First-principles data

interstitial O near the interface of Al2O3 on cation-terminated In0.5Ga0.5As(001), 6.0 Å into the In0.5Ga0.5As from interface 2, the lower cation-terminated (001) face of In0.5Ga0.5As against Al2O3, bonded to 1 As + 1 Ga + 1 In at charge +2, bonded to 2 Ga + 2 In at charge -2; HISS (remark: one site in one model; shallow levels aren't counted; its depth differs with its charge); equilibrium charge state with EF = E_VBM of In0.5Ga0.5As: 2 e; q (EF at In0.5Ga0.5As CBM): 0.00 e